Formula	Case	Method	Remark	Arrhenius E_a of the reaction from the adsorbed state at 250 °C [eV]	Base-10 logarithm of the Arrhenius A factor for reaction from the adsorbed precursor state in s⁻¹ at 250 °C	log10 k_fwd (k_fwd in s⁻¹, adsorbed reactant) at 250 °C	Decadic logarithm of the reverse reaction rate constant, k in s⁻¹, at 250 °C	Base-10 logarithm of the reactive sticking coefficient, 250 °C
clean (110) surface of tungsten	reaction C8H20NSi* + H2O → SiMe2(nBu)(NMe2) + OH* at a full inhibitor layer of butyl(dimethylamino)dimethylsilane (bound by SiMe2(nBu)(NMe2) → SiC8H20N* + ½ H2; 2.0 per nm²), surface cell area 1.48 nm², p = 10 Pa	transition-state theory on r²SCAN+rVV10	this method missed its lab check on layers' densities and losses; a higher saddle may lie on the way	0.58	11.5	5.9	-1.7	-7.9